First-principles data

CeIrPt2B (space group P4mm)
functional: DFT (r2SCAN)
average volume per atom: 15.9 Å³ per atom

Rb2HgCl4 (space group I4/mmm)
functional: DFT (r2SCAN)
average volume per atom: 32.8 Å³ per atom